At the DFT-r2SCAN level, the (110) face of thiospinel nickel cobalt sulphide (a half layer of S termination above a half layer of Co, a half layer of S and NiCoS2) shows a tensile surface stress τ averaged over in-plane directions of 0.4 N/m.

At the r2SCAN+rVV10 level, the (110) face of holmium polonide (HoPo) [Fm-3m] (HoPo termination above HoPo) shows a tensile surface stress τ averaged over in-plane directions of 1.3 N/m.